BiO2 (Pna21), ion: O, by: vacancy, directions: 1 | r2SCAN+rVV10 (on a learned potential's structures, which DFT didn't relax again where its forces were small, with any size correction from that potential's own relaxations) (remark: here with no correction for the supercell's size) | V_O hopping barrier E_mig for the easiest percolating pathway: 0.63 eV
tetragonal TiZr4Ge3 (I4/mcm) | r2SCAN meta-GGA | calculated band gap Eg: 0.00 eV